Al₄CaGa₂ (P4₂/mnm)
functional: r2SCAN
ε1 at 633 nm: -23
ε″(633 nm): 38